DFT results

Calculations on Fm-3m NaBr(100) on Pbam PbZrO$_{3}$(001) with r2SCAN+rVV10 with HSE06 band edges yield a valence-band edge of the film above that of the substrate of -0.101 eV and a conduction-band edge of the film above that of the substrate of 1.70 eV.
With r2SCAN+rVV10 with HSE06 band edges, we obtain for Ia-3 La2O3(110) on P42/mnm SnO2(100) a valence-band edge of the film above that of the substrate of 2.22 eV and a conduction-band edge of the film above that of the substrate of 4.27 eV.
With r2SCAN+rVV10 with HSE06 band edges, we obtain for Fdd2 Au$_{2}$O$_{3}$(010) on P2$_{1}$/c SrNb$_{2}$O$_{6}$(010) a valence-band edge of the film above that of the substrate of 0.753 eV and a conduction-band edge of the film above that of the substrate of -1.26 eV.
Calculations on P3$_{1}$21 Se(10-10) on P-3m1 HfS$_{2}$(0001) with r2SCAN+rVV10 with HSE06 band edges yield a valence-band edge of the film above that of the substrate of 1.25 eV and a conduction-band edge of the film above that of the substrate of 0.975 eV.
Calculations on P4$_{1}$2$_{1}$2 MgAs$_{4}$(100) on I-42d CuGaSe$_{2}$(110) with r2SCAN+rVV10 with HSE06 band edges yield a valence-band edge of the film above that of the substrate of 0.439 eV and a conduction-band edge of the film above that of the substrate of 0.478 eV.
With r2SCAN+rVV10 with HSE06 band edges, we obtain for Fm-3m BaS(100) on P4$_{2}$/nmc ZrO$_{2}$(001) a valence-band edge of the film above that of the substrate of 2.75 eV and a conduction-band edge of the film above that of the substrate of 0.121 eV.
Calculations on I-42m Cu$_{2}$ZnSiTe$_{4}$(001) on P-3m1 BaMg$_{2}$Bi$_{2}$(0001) with r2SCAN+rVV10 with HSE06 band edges yield a valence-band edge of the film above that of the substrate of -0.749 eV and a conduction-band edge of the film above that of the substrate of -0.441 eV.
Calculations on R-3m KNdTe$_{2}$(10-11) on F-43m InP(110) with r2SCAN+rVV10 with HSE06 band edges (remark: 4f levels left out) yield a valence-band edge of the film above that of the substrate of 0.255 eV and a conduction-band edge of the film above that of the substrate of 0.463 eV.